Ba2FeInO5 (space group Imma) by HSE -> size of the largest magnetic moment inside any iron atomic sphere 3.70 μ_B, size of the largest magnetic moment inside any oxygen atomic sphere 0.18 μ_B
Fe$_{2}$K$_{6}$O$_{5}$ (space group #8) by r2SCAN+U -> elastic modulus c$_{46}$ 7.0 GPa
FeRhSe$_{2}$ (space group #115) by r2SCAN+rVV10 -> logarithmic derivative of the magnetic moment with respect to volume 0.22, bulk modulus of elasticity 35.2 GPa
CuLa$_{2}$N$_{2}$ (space group #139) by r²SCAN -> volume-specific absorption cross-section σ$_{abs}$/V of a small sphere in H₂O (400–700 nm) 12 μm²/μm³, volume-specific absorption cross-section σ$_{abs}$/V of a small sphere in H₂O (700–1350 nm) 19 μm²/μm³
Mg$_{4}$YZn (space group #51) by r²SCAN -> electric field gradient V$_{zz}$ at Y 3.94 ×10²¹ V/m², η$_{Q}$(Y) 0.31, electric field gradient V$_{zz}$ at Zn -2.42 ×10²¹ V/m², η$_{Q}$(Zn) 0.17, modulus of the zinc nuclear quadrupole coupling e²Qq/h 7.14 MHz, max. NQR freq. (Zn) 2.13 MHz
Ru$_{3}$Ti$_{2}$V (space group #123) by r²SCAN -> mass density 8.85 g cm⁻³
Rb2ReO2F4 (space group Cmc21) by r²SCAN -> mean net atomic charge of Rb from Bader analysis 0.92 e, mean net atomic charge of Re from Bader analysis 2.94 e, mean net atomic charge of O from Bader analysis -0.93 e, mean net atomic charge of F from Bader analysis -0.73 e
delafossite silver indium oxide by r²SCAN -> silver 4d occupation number per atom 9.7, centroid of the occupied Ag 4d PDOS (E$_{VBM}$ = 0) -2.75 eV, indium 5s occupation number per atom 0.5, centroid of the occupied In 5s PDOS (E$_{VBM}$ = 0) -5.53 eV, indium 5p occupation number per atom 0.7, centroid of the occupied In 5p PDOS (E$_{VBM}$ = 0) -3.80 eV
Ca3CoAl4O10 (space group Pca21) by r2SCAN+U -> electron density-of-states effective mass 0.44 m₀, conduction-band effective DOS at 300 K 7.2e+18 cm^-3, energy difference from the first conduction band to the next with the same spin 0.16 eV, E$_{CBM}$(opposite spin) − E$_{CBM}$ 0.18 eV, effective mass of holes 13 m₀, m*$_{DOS}$,h 6.6 m₀
As$_{6}$In$_{2}$Sr$_{5}$ (space group #55) by r2SCAN + spin-orbit coupling -> valence-band spin splitting 0.00 meV, α (VB spin splitting) 0.00 eV Å, spin splitting of the conduction band 0.00 meV, spin-splitting parameter α of the conduction band 0.00 eV Å
Co$_{3}$Fe$_{4}$ (space group #12) by r²SCAN (remark: metallic, and in good metals electrons carry most of the heat) -> Pugh's ratio B/G 1.79, compressional wave velocity 6.42 km/s, transverse acoustic velocity 3.63 km/s, average sound velocity 4.04 km/s, Θ$_{D}$ 533 K, minimum lattice thermal conductivity κ$_{min}$ 1.5 W/m·K
Al$_{2}$As$_{2}$Cs$_{2}$O$_{9}$ (space group #2) by r²SCAN -> elastic modulus c$_{45}$ 0.0 GPa, elastic modulus c$_{46}$ -0.8 GPa, elastic modulus c$_{56}$ -7.3 GPa
BaIr4B4 (space group P42/n) by r²SCAN -> mean atomic volume 13.4 Å³ per atom
Rb3NaTl2Cl6 (space group C2/m) by HSE -> calculated smallest valence-to-conduction band separation at the same k-point 4.66 eV, calculated SOC-corrected band gap 4.47 eV, calculated minimum direct band gap with spin-orbit coupling 4.48 eV
Cl$_{8}$Cs$_{3}$U (space group #186) by r2SCAN+U -> cesium 5p occupation number per atom 6.0, centroid of the occupied Cs 5p PDOS (E$_{VBM}$ = 0) -6.22 eV, uranium 6d occupation number per atom 2.4, uranium 5f occupation number per atom 2.6, centroid of the occupied U 5f PDOS (E$_{VBM}$ = 0) -1.38 eV, chlorine 3p occupation number per atom 5.4
MnPd$_{2}$Te$_{6}$ (space group #12) by r2SCAN+rVV10 -> density of states at the Fermi energy including spin-orbit interaction 0.43 per eV per atom
InDy3C (space group Pm-3m, cubic) by r²SCAN -> occupied C 2p band centre relative to E$_{F}$ -1.89 eV
Li2SiAs2 (space group Ibam) by r²SCAN -> electron density-of-states effective mass 0.40 m₀, conduction-band effective DOS at 300 K 6.3e+18 cm^-3, energy difference between the first and second conduction bands 2.14 eV, effective mass of holes 0.95 m₀, m*$_{DOS}$,h 1.4 m₀, effective density of states at the valence band edge at 300 K 4.1e+19 cm^-3
As$_{2}$CoO$_{7}$Sr (space group #14) by r2SCAN+U -> average spin moment per Co atom including induced moments 3 μ_B
Ge$_{2}$SbSc$_{4}$ (space group #122) by r²SCAN -> mean Sc Bader volume 12.3 Å3, mean Ge Bader volume 31.6 Å3, mean Sb Bader volume 36.1 Å3
Ga$_{9}$Pd$_{2}$Y$_{3}$ (space group #71) by r²SCAN -> real permittivity ε′ at 633 nm 0.63, imaginary part of the dielectric constant at a wavelength of 633 nm 34
C$_{13}$H$_{14}$AgClN$_{2}$O$_{4}$S$_{2}$ (space group #2) by r2SCAN+rVV10 -> minimum carbon–hydrogen bond distance d$_{min}$ 1.08 Å, minimum carbon–nitrogen bond distance d$_{min}$ 1.34 Å, minimum oxygen–chlorine bond distance d$_{min}$ 1.44 Å, minimum carbon–sulfur bond distance d$_{min}$ 1.74 Å, minimum silver–nitrogen bond distance d$_{min}$ 2.18 Å
Ba$_{3}$Pt$_{4}$Sn$_{4}$ (space group #217) by r²SCAN -> density of states at the Fermi energy including spin-orbit interaction 0.67 per eV per atom
Al$_{9}$CuSc$_{2}$ (space group #123) by r²SCAN -> 450 nm reflectance 66 %, 550 nm reflectance 69 %, 633 nm reflectance 69 %, 650 nm reflectance 69 %
C$_{14}$H$_{26}$CdN$_{2}$O$_{14}$S$_{2}$ (space group #2) by r2SCAN+rVV10 -> electric field gradient V$_{zz}$ at S -1.43 ×10²¹ V/m², η$_{Q}$(S) 0.40, modulus of the sulfur nuclear quadrupole coupling e²Qq/h 2.39 MHz, max. NQR freq. (S) 1.23 MHz
Ga$_{3}$MgSc$_{2}$ (space group #69) by r²SCAN -> Sc 3d partial density of states at the Fermi level per eV per Sc atom 0.89, Ga 4s partial density of states at the Fermi level per eV per Ga atom 0.022, Ga 4p partial density of states at the Fermi level per eV per Ga atom 0.22
Ti3Fe4As4 (space group Pm) by r²SCAN -> Ti 3d partial density of states at the Fermi level per eV per Ti atom 0.63, Fe 3d partial density of states at the Fermi level per eV per Fe atom 0.48, As 4s partial density of states at the Fermi level per eV per As atom 0.007, As 4p partial density of states at the Fermi level per eV per As atom 0.085
AgAlLa$_{6}$ (space group #139) by r²SCAN -> mean La Bader volume 31.8 Å3, mean Ag Bader volume 31.8 Å3, mean Al Bader volume 30.4 Å3
Ta2PdS6 (space group C2/m) by r2SCAN+rVV10 -> real permittivity ε′ at 633 nm 12, imaginary part of the dielectric constant at a wavelength of 633 nm 5.1
Mn$_{2}$O$_{8}$Ti$_{3}$ (space group #12) by r2SCAN+U -> Pugh's ratio B/G 3.91, compressional wave velocity 6.97 km/s, transverse acoustic velocity 3.04 km/s, average sound velocity 3.43 km/s, Θ$_{D}$ 455 K, minimum lattice thermal conductivity κ$_{min}$ 1.4 W/m·K
Al$_{2}$C$_{2}$CrV$_{3}$ (space group #156) by r²SCAN -> mean atomic volume 11.7 Å³ per atom
BiF$_{6}$Tl (space group #163) by HSE -> calculated smallest valence-to-conduction band separation at the same k-point 4.16 eV, calculated SOC-corrected band gap 3.75 eV, calculated minimum direct band gap with spin-orbit coupling 3.96 eV